Relaxed structures from a DFT study of C on As's site in AlAs (F-43m)

They can include metastable forms, forms that only their symmetry keeps from distorting, and reference structures, such as a clean host or a free molecule. Many lattices were held, and may come from another functional. Learned potentials proposed many of the starting structures, and made any amorphous part.

A supercell with the defect (32 Al, 31 As and 1 C atoms, charge -1), relaxed in r2SCAN:
64
Lattice="0 0 11.3573 0 11.3574 0 -11.3574 0 0" pbc="T T T"
Al -5.646 0.031 0.01
Al -0.004 0.024 0
Al -8.542 2.842 0.001
Al -5.65 5.673 0.004
Al -8.55 8.485 0.01
Al -2.834 8.489 0.005
Al -2.589 3.084 0.25
Al -0.245 5.428 0.25
As -10.009 1.49 1.434
As -4.192 1.489 1.398
As -7.099 4.259 1.419
C -1.422 4.261 1.417
As -10.008 7.031 1.397
As -4.19 7.028 1.445
As -7.098 9.937 1.419
As -1.42 9.938 1.419
Al -0.248 3.087 2.59
Al -2.59 5.428 2.594
Al -8.552 0.033 2.824
Al -2.838 0.024 2.835
Al -5.654 2.841 2.837
Al -8.542 5.677 2.835
Al -5.646 8.484 2.829
Al -0.002 8.492 2.837
As -7.103 1.428 4.249
As -1.404 1.49 4.187
As -10.008 4.243 4.188
As -4.193 4.28 4.189
As -1.442 7.031 4.189
As -9.947 9.941 4.249
As -7.099 7.091 4.251
As -4.252 9.938 4.251
Al -0.016 0.033 5.645
Al -8.551 2.854 5.645
Al -5.646 5.667 5.647
Al -2.829 8.485 5.647
Al -5.678 0.003 5.675
Al -2.838 2.842 5.654
Al -0.004 5.676 5.654
Al -8.522 8.516 5.675
As -9.947 1.428 7.094
As -4.252 1.427 7.098
As -7.098 4.259 7.098
As -1.42 4.259 7.097
As -9.946 7.091 7.098
As -4.25 7.089 7.098
As -7.098 9.937 7.098
As -1.42 9.937 7.098
Al -8.522 0.003 8.518
Al -0.002 2.841 8.542
Al -2.835 5.673 8.547
Al -5.675 8.513 8.522
Al -2.829 0.031 8.551
Al -5.646 2.848 8.551
Al -8.55 5.667 8.551
Al -0.01 8.484 8.551
As -7.099 1.427 9.944
As -7.098 7.088 9.946
As -9.946 9.937 9.944
As -4.25 9.937 9.947
As -1.442 1.489 10.004
As -4.19 4.232 10.006
As -10.008 4.28 10.004
As -1.394 7.028 10.006

A supercell with the defect (32 Al, 31 As and 1 C atoms, charge -1), relaxed in HSE06:
64
Lattice="0 0 11.3573 0 11.3574 0 -11.3574 0 0" pbc="T T T"
Al -5.646 0.031 0.01
Al -0.004 0.024 0.001
Al -8.543 2.842 0.001
Al -5.65 5.673 0.004
Al -8.549 8.484 0.01
Al -2.835 8.488 0.005
Al -0.245 5.427 0.25
Al -2.588 3.085 0.251
As -10.01 1.491 1.436
As -4.191 1.49 1.397
As -7.099 4.259 1.419
C -1.422 4.263 1.414
As -10.008 7.03 1.397
As -4.189 7.027 1.446
As -7.099 9.938 1.419
As -1.42 9.938 1.419
Al -0.251 3.09 2.587
Al -2.588 5.426 2.592
Al -8.553 0.033 2.824
Al -2.838 0.024 2.836
Al -5.654 2.84 2.837
Al -8.543 5.677 2.836
Al -5.645 8.484 2.829
Al -0.002 8.492 2.837
As -7.103 1.428 4.249
As -1.403 1.492 4.186
As -10.01 4.242 4.186
As -4.191 4.28 4.188
As -1.442 7.03 4.188
As -9.947 9.94 4.25
As -7.098 7.091 4.251
As -4.252 9.937 4.251
Al -0.015 0.033 5.644
Al -8.552 2.854 5.644
Al -5.645 5.667 5.646
Al -2.829 8.484 5.647
Al -5.678 0.003 5.675
Al -2.838 2.842 5.654
Al -0.004 5.677 5.654
Al -8.521 8.515 5.675
As -9.947 1.428 7.094
As -4.253 1.427 7.098
As -7.099 4.259 7.097
As -1.42 4.259 7.097
As -9.946 7.091 7.098
As -4.25 7.089 7.098
As -7.098 9.937 7.098
As -1.42 9.938 7.098
Al -8.522 0.002 8.519
Al -0.002 2.84 8.543
Al -2.835 5.673 8.547
Al -5.675 8.513 8.522
Al -2.829 0.031 8.551
Al -5.646 2.849 8.551
Al -8.55 5.667 8.551
Al -0.011 8.484 8.551
As -7.099 1.427 9.944
As -7.098 7.089 9.946
As -9.946 9.937 9.944
As -4.25 9.937 9.946
As -1.442 1.49 10.005
As -4.189 4.232 10.008
As -10.008 4.28 10.005
As -1.394 7.027 10.008

A supercell with the defect (32 Al, 31 As and 1 C atoms, charge -1), relaxed in PBEsol:
64
Lattice="0 0 11.3573 0 11.3574 0 -11.3574 0 0" pbc="T T T"
Al -5.645 0.031 0.01
Al -0.004 0.025 0.001
Al -8.544 2.842 0.001
Al -5.647 5.672 0.005
Al -8.55 8.483 0.01
Al -2.834 8.486 0.006
Al -2.586 3.086 0.254
Al -0.247 5.424 0.254
As -10.014 1.495 1.439
As -4.189 1.493 1.392
As -7.099 4.259 1.419
C -1.424 4.263 1.415
As -10.011 7.028 1.392
As -7.099 9.937 1.419
As -1.42 9.938 1.419
As -4.186 7.024 1.452
Al -0.254 3.092 2.585
Al -2.586 5.424 2.592
Al -8.554 0.033 2.822
Al -2.838 0.025 2.835
Al -5.653 2.84 2.837
Al -8.544 5.677 2.835
Al -5.645 8.484 2.829
Al -0.002 8.491 2.837
As -7.103 1.428 4.248
As -1.4 1.495 4.182
As -10.013 4.238 4.182
As -4.189 4.285 4.185
As -1.447 7.027 4.185
As -9.947 9.94 4.249
As -7.099 7.09 4.251
As -4.252 9.938 4.251
Al -0.017 0.034 5.643
Al -8.553 2.855 5.643
Al -5.645 5.667 5.647
Al -2.829 8.484 5.646
Al -5.679 0.003 5.674
Al -2.838 2.842 5.652
Al -0.004 5.676 5.652
Al -8.522 8.516 5.675
As -9.948 1.429 7.093
As -4.252 1.427 7.097
As -7.099 4.258 7.098
As -1.42 4.259 7.097
As -9.946 7.09 7.098
As -4.249 7.088 7.1
As -7.098 9.937 7.098
As -1.42 9.938 7.098
Al -8.522 0.003 8.518
Al -0.002 2.84 8.544
Al -2.834 5.673 8.549
Al -5.674 8.513 8.522
Al -2.829 0.032 8.551
Al -5.645 2.849 8.551
Al -8.55 5.667 8.551
Al -0.01 8.484 8.551
As -7.099 1.427 9.944
As -7.097 7.087 9.947
As -9.946 9.938 9.944
As -4.248 9.936 9.947
As -1.447 1.493 10.008
As -4.185 4.226 10.011
As -10.012 4.285 10.008
As -1.387 7.024 10.011

A supercell with the defect (32 Al, 31 As and 1 C atoms, charge -1), relaxed in RPBE:
64
Lattice="0 0 11.3573 0 11.3574 0 -11.3574 0 0" pbc="T T T"
Al -5.646 0.031 0.01
Al -0.004 0.026 0.001
Al -8.544 2.842 0.001
Al -5.648 5.673 0.005
Al -8.55 8.484 0.011
Al -2.834 8.486 0.005
Al -2.586 3.086 0.253
Al -0.247 5.425 0.253
As -10.013 1.494 1.441
As -4.189 1.491 1.391
As -7.099 4.259 1.419
C -1.424 4.262 1.416
As -10.01 7.028 1.391
As -7.099 9.937 1.419
As -1.42 9.938 1.419
As -4.186 7.025 1.452
Al -0.253 3.092 2.586
Al -2.586 5.425 2.592
Al -8.553 0.033 2.822
Al -2.838 0.026 2.835
Al -5.652 2.84 2.837
Al -8.544 5.677 2.835
Al -5.646 8.485 2.828
Al -0.002 8.491 2.836
As -7.102 1.428 4.248
As -1.398 1.494 4.184
As -10.012 4.237 4.184
As -4.189 4.286 4.186
As -1.447 7.028 4.186
As -9.947 9.939 4.249
As -7.099 7.09 4.251
As -4.251 9.938 4.251
Al -0.017 0.033 5.643
Al -8.552 2.855 5.644
Al -5.646 5.666 5.647
Al -2.828 8.484 5.647
Al -5.678 0.003 5.674
Al -2.838 2.842 5.652
Al -0.004 5.677 5.652
Al -8.522 8.516 5.675
As -9.948 1.428 7.094
As -4.252 1.427 7.097
As -7.099 4.258 7.098
As -1.42 4.259 7.097
As -9.946 7.09 7.098
As -4.249 7.088 7.1
As -7.098 9.937 7.098
As -1.42 9.937 7.098
Al -8.523 0.003 8.518
Al -0.002 2.841 8.544
Al -2.834 5.673 8.549
Al -5.674 8.513 8.522
Al -2.828 0.031 8.55
Al -5.646 2.85 8.551
Al -8.55 5.666 8.551
Al -0.011 8.485 8.551
As -7.1 1.427 9.944
As -7.097 7.088 9.947
As -9.946 9.938 9.945
As -4.248 9.935 9.947
As -1.447 1.492 10.007
As -4.186 4.226 10.011
As -10.011 4.286 10.007
As -1.387 7.025 10.01
